DFT results

A Ga atom (bonded to 5 O; 3.85 Å from the defect) at an O vacancy (charge 0; the missing O was bonded to 3 In; nearest metals In at 1.7 Å, In at 2.1 Å, In at 2.4 Å, Ga at 2.9 Å and Ga at 3.5 Å) in a-InGaZnO4 obtained at a quenching rate of 3 K ps⁻¹ was studied in r²SCAN (remark: such values missed their lab check; a learned potential made the glass), where its quadrupole coupling C_Q of ⁷¹Ga equals 6.7 MHz and its field-gradient asymmetry η equals 0.38.
Within r²SCAN, a Ga atom (with a share of the trapped electrons; neighbours O at 1.88, 1.94 and 1.95 Å; nearest metal Ga at 2.41 Å; 3.75 Å from the defect) at interstitial H (charge -1; as a hydroxyl; nearest metals Ga at 2.2 Å, Ga at 2.7 Å, Ga at 3.0 Å, Ga at 3.2 Å and Ga at 3.3 Å) in glassy Ga2O3 (remark: such values missed their lab check; a learned potential made the glass; metals trap two of the electrons, and in HSE06 such forms are almost never as stable as charge +1; includes a lasting rearrangement of the glass) is found to have a quadrupole coupling C_Q of ⁷¹Ga of 26.6 MHz and a field-gradient asymmetry η of 0.77.
A Ga atom (bonded to 4 O; 3.62 Å from the defect) at an O vacancy (charge +2; the missing O was bonded to 2 In, 1 Ga and 1 Zn; nearest metals Zn at 1.9 Å, In at 2.3 Å, In at 2.5 Å, Ga at 2.5 Å and Ga at 3.6 Å) in amorphous In-Ga-Zn oxide (In:Ga:Zn = 10:1:1) was studied in LAK on r2SCAN geometries (remark: such values missed their lab check; a learned potential made the glass; the sign means little, as η is near 1), where its quadrupole coupling C_Q of ⁷¹Ga equals -15.0 MHz.
Within LAK on r2SCAN geometries, a Ga atom (bonded to 4 O at 1.81 to 1.89 Å) (the higher in coupling of 2 such) in amorphous InGaZnO_x (In/Ga/Zn molar ratio 1/4/1) (defect-free, melt-quenched sample 2) (remark: such values missed their lab check; a learned potential made the glass) is found to have a quadrupole coupling C_Q of ⁷¹Ga of 13.3 MHz.
Within LAK on r2SCAN geometries, a Ga atom (bonded to 4 O; 3.09 Å from the defect) at an O vacancy holding one H (charge -1; as H on metal; the missing O was bonded to 1 In, 1 Ga and 1 Zn; nearest metals Zn at 1.5 Å, Ga at 1.6 Å, In at 2.4 Å, Ga at 3.1 Å and Zn at 3.3 Å) in amorphous InGaZnO_x (In/Ga/Zn molar ratio 1/3/2) (remark: such values missed their lab check; a learned potential made the glass; the structure isn't a minimum in HSE06; metals trap two of the electrons, and in HSE06 such forms are almost never as stable as charge +1) is found to have a quadrupole coupling C_Q of ⁷¹Ga of 16.1 MHz.
A Ga atom (bonded to 5 O; 1.96 Å from the defect) at an O vacancy (charge +2; the missing O was bonded to 1 In, 1 Ga and 2 Zn; nearest metals Zn at 1.9 Å, Ga at 2.0 Å, In at 2.0 Å, Zn at 2.7 Å and Zn at 3.7 Å) in amorphous InGaZnO_x (In/Ga/Zn molar ratio 2/1/1) was studied in HSE06 on r2SCAN geometries (remark: such values missed their lab check; a learned potential made the glass; includes a lasting rearrangement of the glass), where its quadrupole coupling C_Q of ⁷¹Ga equals 27.8 MHz.
A Ga atom (bonded to 4 O; 3.69 Å from the defect) at interstitial H (charge -1; as H on metal; nearest metals Zn at 1.6 Å, Zn at 1.7 Å, Zn at 2.2 Å, Zn at 2.8 Å and Zn at 3.2 Å) in non-crystalline Ga-Zn oxide of metal composition Ga:Zn = 1:5 was studied in HSE06 on r2SCAN geometries (remark: such values missed their lab check; a learned potential made the glass; usually not the lowest form at this charge; includes a lasting rearrangement of the glass), where its quadrupole coupling C_Q of ⁷¹Ga equals 18.4 MHz.
A Ga atom (bonded to 4 O; 2.23 Å from the defect) at an O vacancy (charge +2; the missing O was bonded to 1 In and 2 Ga; nearest metals Ga at 2.1 Å, In at 2.1 Å, Ga at 2.2 Å, Ga at 2.6 Å and Ga at 3.4 Å) in amorphous In-Ga oxide (In:Ga = 1:2) was studied in HSE06 on r2SCAN geometries (remark: such values missed their lab check; a learned potential made the glass; includes a lasting rearrangement of the glass), where its quadrupole coupling C_Q of ⁷¹Ga equals 27.4 MHz.
A Ga atom (bonded to 5 O at 1.85 to 2.07 Å) (the lower in coupling of 2 such) in amorphous InGaZnO_x (In/Ga/Zn molar ratio 4/1/1) (defect-free, melt-quenched sample 2) was studied in r²SCAN (remark: such values missed their lab check; a learned potential made the glass), where its quadrupole coupling C_Q of ⁷¹Ga equals -12.1 MHz and its field-gradient asymmetry η equals 0.16.
Within LAK on r2SCAN geometries, a Ga atom (bonded to 4 O; 3.58 Å from the defect) at an O vacancy holding one H (charge -1; as H on metal; the missing O was bonded to 2 In and 2 Ga; nearest metals In at 2.0 Å, In at 2.3 Å, Ga at 2.3 Å, Ga at 2.3 Å and In at 2.9 Å) in amorphous In-Ga-Zn oxide (In:Ga:Zn = 3:2:1) (remark: such values missed their lab check; a learned potential made the glass; it may ionize in a larger cell; metals trap two of the electrons, and in HSE06 such forms are almost never as stable as charge +1) is found to have a quadrupole coupling C_Q of ⁷¹Ga of 25.0 MHz.
Within r²SCAN, a Ga atom (bonded to 5 O; 3.55 Å from the defect) at interstitial H (charge +1; as a hydroxyl; nearest metals In at 2.4 Å, In at 2.5 Å, In at 2.6 Å, Ga at 3.1 Å and In at 3.1 Å) in amorphous InGaZnO_x (In/Ga/Zn molar ratio 3/1/1) (remark: such values missed their lab check; a learned potential made the glass) is found to have a quadrupole coupling C_Q of ⁷¹Ga of 14.7 MHz and a field-gradient asymmetry η of 0.49.
Within r²SCAN, a Ga atom (neighbours O at 1.82, 1.86 and 1.96 Å; H at 1.61 Å; nearest metal Ga at 2.86 Å; 1.61 Å from the defect) at interstitial H (charge -1; as H on metal; nearest metals Ga at 1.6 Å, Ga at 2.0 Å, Ga at 2.8 Å, In at 3.2 Å and In at 3.2 Å) in non-crystalline In-Ga oxide of metal composition In:Ga = 1:1 (remark: such values missed their lab check; a learned potential made the glass; usually not the lowest form at this charge) is found to have a quadrupole coupling C_Q of ⁷¹Ga of 24.8 MHz and a field-gradient asymmetry η of 0.75.